| formula | functional | remark | result |
|---|---|---|---|
| Zr3GeO8(101) (I-42m)/MoTe2(0001) (P63/mmc) | r2SCAN+rVV10 | - | ideal work of separation (W_sep) 0.49 J/m2; shortest interatomic distance across the interface 3.03 Å; interface dipole potential 0.19 eV |
| TiO2(100) (P42/mnm)/AlSb(110) (F-43m) | r2SCAN+rVV10 | - | ideal work of separation (W_sep) 1.08 J/m2; shortest interatomic distance across the interface 1.79 Å; interface dipole potential 0.11 eV |
| I4/mmm Sr3Ti2O7(001) on I-42d CuInTe2(001) | r2SCAN+rVV10 | - | ideal work of separation (W_sep) 0.36 J/m2; shortest interatomic distance across the interface 2.43 Å; interface dipole potential -2.09 eV |
| Pm-3m Pd3Sn(110) on Fm-3m CrN(100) | r2SCAN+rVV10 | this method failed a lab check: work of separation | ideal work of separation (W_sep) 2.29 J/m2 |
| TaN(10-10) (P-6m2)/La10Si8O3(10-10) (P6/mmm) | r2SCAN+rVV10 | - | ideal work of separation (W_sep) 1.83 J/m2; shortest interatomic distance across the interface 1.86 Å; contact potential difference Φ(TaN) − Φ(La10Si8O3) 2.44 eV |
| Al(111) (Fm-3m)/SiO2(01-11) (P3221) | r2SCAN+rVV10 | this method failed a lab check: work of separation | ideal work of separation (W_sep) 1.04 J/m2 |
| Hf5Al3N(10-10) (P63/mcm)/Ag(110) (Fm-3m) | r2SCAN+rVV10 | - | ideal work of separation (W_sep) 2.63 J/m2; shortest interatomic distance across the interface 2.54 Å; contact potential difference Φ(Hf5Al3N) − Φ(Ag) 0.52 eV |
| Pt(110) (Fm-3m)/GaN(110) (F-43m) | r2SCAN+rVV10 | this method failed a lab check: work of separation | ideal work of separation (W_sep) 2.42 J/m2 |
| I4/mmm Ba2SnO4(001) on Fm-3m MgSe(100) | r2SCAN+rVV10 | - | ideal work of separation (W_sep) 0.62 J/m2; shortest interatomic distance across the interface 1.94 Å; interface dipole potential -2.36 eV |
| AgInSe2(103) (I-42d)/CaSO4(001) (Cmcm) | r2SCAN+rVV10 | - | ideal work of separation (W_sep) 0.27 J/m2; shortest interatomic distance across the interface 2.49 Å; interface dipole potential 0.48 eV |
| MnAs(10-10) (P63/mmc)/W(110) (Im-3m) | r2SCAN+rVV10 | - | ideal work of separation (W_sep) 3.17 J/m2; shortest interatomic distance across the interface 2.50 Å; contact potential difference Φ(MnAs) − Φ(W) -0.07 eV |
| Pnma LaYO3(100) on Pm-3m RbMnF3(110) | r2SCAN+rVV10 | - | ideal work of separation (W_sep) 1.86 J/m2; shortest interatomic distance across the interface 2.03 Å; interface dipole potential -0.68 eV |